In7P2As3Sb2 in R3m
functional: hybrid DFT (HSE06)
calculated bandgap energy: 0.0 eV